Computed values

Formula, Symmetry, System, Functional, Result
KCdBiCl6, #149, "(11-20) face, film 6.9 angstroms in thickness", r²SCAN, electron affinity (EA) 3.55 eV
MnCrPt6, P4/mmm, -, GGA-PBEsol, magnetic moment 0.84 μB/atom